According to LDA, Mn2GaB2 in Cmmm has a magnetic moment per atom of 0.00 Bohr magnetons per atom. At the RPBE level, Fe5Co6Pt in Pmmm shows a magnetic moment per atom of 1.95 Bohr magnetons per atom.